Calculations on a slab model of the antipolar orthorhombic Pbca Hf$_{0.5}$Zr$_{0.5}$O$_{2}$ (010) surface (free-standing, 6 cation layers) (2 H$_{2}$O adsorbed on each side of the slab per 51 Å² cell, Hf and Zr on alternating planes, indexed to a 10.0 × 5.2 × 5.1 Å bulk cell) with r2SCAN on r2SCAN+rVV10 geometries (remark: the same calculation in r2SCAN+rVV10 missed its lab check; the bare film is only metastable) yield a reaction energy per H$_{2}$O taken up by the bare film (negative if exothermic) of -2.227 eV.
Calculations on a slab model of the antipolar orthorhombic Pbca HfO$_{2}$ (100) surface (free-standing, 6 cation layers) (hkl in the 10.0 × 5.2 × 5.0 Å cell setting, NH-for-O substitution at 2 per 26 Å² on each face) with LDA on r2SCAN+rVV10 geometries (remark: not checked against measurements; the bare film is only metastable) yield a total-energy change per substitution of NH for O on the bare film, with uptake of NH$_{3}$ and release of H$_{2}$O (negative when energetically favoured) of 0.734 eV.
Calculations on a slab model of the orthorhombic Pca21 ZrO$_{2}$ (011) surface (free-standing, 8 cation layers) (P ∥ c, 3 HCl(ads) per face, 38 Å² cell) with r2SCAN+rVV10 (remark: not checked against measurements; includes the effect of the field from its faces' net charge; the bare film is only metastable; it may have no barrier to the lower form; only metastable) yield a reaction energy per HCl taken up by the bare film (negative if exothermic) of -1.606 eV.